{"formula": "Co2Cr3O12", "sg": "#60", "xc": "r2SCAN+U", "density-of-states mass of conduction electrons [m₀]": 2.7, "NC (300 K) [cm^-3]": 1.1e+20, "energy separation to the next conduction band of the same spin [eV]": 0.20, "hole effective mass [m₀]": 13, "effective hole mass for density of states calculations [m₀]": 7.2, "300 K effective density of valence-band states NV [cm^-3]": 4.9e+20}
{"formula": "Gd2Ti2O7", "sg": "Fd-3m", "xc": "r²SCAN", "density-of-states mass of conduction electrons [m₀]": 1.8, "NC (300 K) [cm^-3]": 5.8e+19, "energy separation to the next conduction band of the same spin [eV]": 0.00, "hole effective mass [m₀]": 1.4, "effective hole mass for density of states calculations [m₀]": 1.8, "300 K effective density of valence-band states NV [cm^-3]": 6.2e+19}
{"formula": "Sr3CaHf4O12", "sg": "#6", "xc": "r²SCAN", "density-of-states mass of conduction electrons [m₀]": 0.85, "NC (300 K) [cm^-3]": 2e+19, "gap to the next-higher conduction band [eV]": 0.08, "hole effective mass [m₀]": 3.8, "effective hole mass for density of states calculations [m₀]": 6.8, "300 K effective density of valence-band states NV [cm^-3]": 4.4e+20}
{"formula": "Fe3VSb2(PO4)6", "sg": "#1", "xc": "r2SCAN+U", "density-of-states mass of conduction electrons [m₀]": 21, "NC (300 K) [cm^-3]": 2.5e+21, "energy separation to the next conduction band of the same spin [eV]": 0.04, "separation between the spin-up and spin-down conduction band minima [eV]": 0.03, "hole effective mass [m₀]": 38, "effective hole mass for density of states calculations [m₀]": 12}
{"formula": "CePm2PN5", "sg": "#140", "xc": "r²SCAN", "density-of-states mass of conduction electrons [m₀]": 26, "NC (300 K) [cm^-3]": 3.3e+21, "gap to the next-higher conduction band [eV]": 0.00, "hole effective mass [m₀]": 0.80, "effective hole mass for density of states calculations [m₀]": 1.3, "300 K effective density of valence-band states NV [cm^-3]": 3.8e+19}
{"formula": "CaSn(BO3)2", "sg": "#148", "xc": "r²SCAN", "density-of-states mass of conduction electrons [m₀]": 0.73, "NC (300 K) [cm^-3]": 1.6e+19, "gap to the next-higher conduction band [eV]": 2.68, "hole effective mass [m₀]": 3.3, "effective hole mass for density of states calculations [m₀]": 9.8, "300 K effective density of valence-band states NV [cm^-3]": 7.7e+20}
{"formula": "Fr2ZnF6", "sg": "#225", "xc": "r²SCAN", "density-of-states mass of conduction electrons [m₀]": 13, "NC (300 K) [cm^-3]": 1.1e+21, "energy separation to the next conduction band of the same spin [eV]": 0.00, "hole effective mass [m₀]": 33, "effective hole mass for density of states calculations [m₀]": 31, "300 K effective density of valence-band states NV [cm^-3]": 4.4e+21}
{"formula": "Cs6SrBr8", "sg": "#148", "xc": "r2SCAN+rVV10", "density-of-states mass of conduction electrons [m₀]": 0.41, "NC (300 K) [cm^-3]": 6.5e+18, "gap to the next-higher conduction band [eV]": 0.98, "hole effective mass [m₀]": 8.5, "effective hole mass for density of states calculations [m₀]": 11, "300 K effective density of valence-band states NV [cm^-3]": 9.2e+20}